Calculated properties

crystal, space group, method, remark, mixing energy relative to NbW5CN5 and NbMo5CN5 in the Pm structure [meV atom⁻¹]
NbMo3W2CN5, No. 6, MS-B86bl, doubtful: it includes the strain energy of another functional's geometry, -12.08